Simulation summary

Crystal; Space group; Case; Theory; Remark; Result
Co6IrTa; P4/mmm, no. 123; nickel-for-iridium substitution, 1/4 substitution; GGA-PBEsol; -; "average DOS within approximately ±0.4 eV of the Fermi level 1.335 states/eV per atom; spin polarization around the Fermi energy -12.88 %; total spin magnetic moment of the cell 21.89 Bohr magnetons; largest local magnetic moment (spin contribution) 1.144 Bohr magnetons"
Ta2VW3; P4/mmm, no. 123; neutral oxygen in an interstitial position, 24-atom simulation cell; HISS; -; average DOS within approximately ±0.4 eV of the Fermi level 0.478 states/eV per atom
Al2Ga2La; I4/mmm, no. 139; strontium-for-lanthanum substitution, 1/9 substitution; GGA-PBEsol; -; average DOS within approximately ±0.4 eV of the Fermi level 0.432 states/eV per atom
NbWCo4; P-3m1; -; HSE; doubtful: the cell isn't fully relaxed; average DOS within approximately ±0.4 eV of the Fermi level 0.794 states/eV per atom
AlC3Ta2Ti2; P3m1, no. 156; -; DFT-LDA; -; average DOS within approximately ±0.4 eV of the Fermi level 0.292 states/eV per atom
SrPd2InSi; P4/nmm; -; DFT-LDA; -; average DOS within approximately ±0.4 eV of the Fermi level 0.531 states/eV per atom
Ir3Mg2Zr; P2/m, no. 10; hafnium-for-zirconium substitution, 1/8 substitution; SCAN+rVV10; -; average DOS within approximately ±0.4 eV of the Fermi level 0.304 states/eV per atom
CaGa3Ru2; Cmcm, no. 63; gold-for-ruthenium substitution, 1/8 substitution; GGA-PBEsol; -; average DOS within approximately ±0.4 eV of the Fermi level 0.549 states/eV per atom